PBEsol+D3(BJ) predicts that the (11-20) surface of alpha-NaAlO2 (R-3m) (5.7 Å film) has a valence band maximum below the vacuum level of 5.57 eV.
PBEsol gives ZnSnSeTe (11-20) (R3m) (film thickness 10.2 Å) a valence band maximum below the vacuum level of 4.83 eV.
LDA predicts that a 2D form of SnPbNF (Pmm2) (layer count 1) (remark: doubtful) has a valence band maximum below the vacuum level of 5.13 eV.
PBEsol gives the (110) surface of AlN (F-43m) (6.2 Å film) a valence band maximum below the vacuum level of 5.80 eV. When AlN (P63mc) is measured, the ionisation energy is 9.5 eV (air-exposed epitaxial film, unchanged after sputter and anneal, synchrotron ARUPS).
PBE+rVV10L gives the (010) surface of Ca2SnO4 (Pbam) (9.7 Å film) a valence band maximum below the vacuum level of 5.19 eV.
vdW-DF gives AlBN2 (010) (Pmc21) (film thickness 10.1 Å) a valence band maximum below the vacuum level of 5.25 eV.
PBEsol predicts that Al3YN4 (100) (C2/m) (film thickness 4.9 Å) has a valence band maximum below the vacuum level of 3.56 eV.
PBEsol predicts that HgCdSeTe (11-20) (R3m) (film thickness 4.5 Å) has a valence band maximum below the vacuum level of 5.34 eV.
HSE06 predicts that a 2D form of SnO2 has a valence band maximum below the vacuum level of 9.60 eV.
LDA predicts that a 2D form of MoWSSe3 (Cm) (thickness of 2 layers) (remark: doubtful) has a valence band maximum below the vacuum level of 5.51 eV.
HSE06@PBE gives orthorhombic perovskite MgGeO3 (100) (film thickness 7.7 Å) a valence band maximum below the vacuum level of 7.86 eV.
PBEsol gives GaScN2 (11-20) (P3m1) (film thickness 5.0 Å) a valence band maximum below the vacuum level of 4.48 eV.